According to r2SCAN + T-matrix and Boltzmann transport, Ta_{Ga} in ZnInGaO4 (R3m) (orientationally averaged, ordered configuration, 1×10²⁰ cm⁻³ defects in the +2 charge state, without scattering by free carriers) (remark: this method missed its lab check on dopants that give free carriers; the defect's scattering is probably a little low; the real, disordered material conducts heat much less well; probably a little high, from the phonon mesh) has a relative reduction in κ_ph (300 K) of 19 % and an additional thermal resistivity at 300 K of 9.8 m K/kW.
At the transition-state theory on HSE06-D3(BJ)//r2SCAN+rVV10 level, the reaction O-H* + Zr(NMe2)4 → O-Zr(NMe2)3* + HNMe2 (Zr(NMe2)4 = tetrakis(dimethylamido)zirconium) at a full inhibitor layer of acetic acid (bound by AcOH + OH* → C2H3O2* + H2O; 3.4 per nm²), less one molecule per cell, on amorphous SiO2 with 4.1 OH/nm² (A = 1.45 nm², P = 10 Pa) (remark: not checked against measurements; from a constrained structure, not a true saddle; one patch of a glass that a learned potential made; the slab has a lower form; with estimated vibrations) shows a base-10 logarithm of the per-site net rate in s⁻¹ at 150 °C, assuming no competing reactions of 3.9, a base-10 logarithm of the per-site net rate in s⁻¹ at 250 °C, assuming no competing reactions of 2.3 and a base-10 logarithm of the per-site net rate in s⁻¹ at 350 °C, assuming no competing reactions of 1.1.